DFT results

Within r²SCAN, a Ga atom (bonded to 4 O at 1.83 to 1.91 Å) (the higher in coupling of 2 such) in InGaZnO4 (amorphous, low density, 5.24 g/cm³) (pristine, quenched model 7) (remark: such values missed their lab check; a learned potential made the glass) is found to have a quadrupole interaction constant C_Q of the ⁷¹Ga nucleus of 10.4 MHz and an EFG asymmetry parameter η of 0.80. Within HSE06 on r²SCAN geometries, a Ga atom (with a share of the trapped electrons; neighbours O at 1.84, 1.89 and 1.95 Å; nearest metal Zn at 2.34 Å; 2.46 Å from the defect) at an O vacancy holding one H (charge -1; as H on metal; the missing O was bonded to 2 Ga and 1 Zn; nearest metals Ga at 1.7 Å, Zn at 1.8 Å, Ga at 2.5 Å, Zn at 3.1 Å and Zn at 3.3 Å) in gallium zinc oxide (amorphous, 1 Ga per 5 Zn) (remark: such values missed their lab check; a learned potential made the glass; metals trap two of the electrons, and in HSE06 such forms are almost never as stable as charge +1) is found to have a quadrupole interaction constant C_Q of the ⁷¹Ga nucleus of 30.2 MHz and an EFG asymmetry parameter η of 0.71.